Calculated properties

We ran r2SCAN meta-GGA on the recoil ejection of F from the surface of (100) surface of molybdenum, initially bare, with 20.2 fluorine atoms added per square nanometer (kick along the outward normal to the F atom, which has 1 F-Mo bond to the surface and is outermost, 0.79 nm² cell at 0 K) and found that its initial length of the F–Mo bond to the surface is 1.86 Å, its net atomic charge from Bader analysis of the F atom about to be kicked is -0.51 e and its mean Bader charge on the bonded Mo neighbors before the kick is 2.46 e.